Calculated properties

At the transition-state theory on r2SCAN+rVV10 level, the reaction Si-O + H2 → Si-H + H-O of one molecule with one Si-O bond in low-density amorphous SiO2 network (scission of one 1.64 Å bond chosen for its low-energy product, with 4 O around the attacked silicon and 2 Si subtending 134° at the leaving oxygen) (remark: not checked against measurements; the glass is a bond-switching model; may be several orders of magnitude too high; no tunnelling or back reaction) shows a log10 of the rate constant in s⁻¹ (once the molecule is beside the bond, 25 °C) of -30.9 and a log10 of the rate per bond in s⁻¹ (in equilibrium with the gas at 1 bar, 25 °C) of -33.3.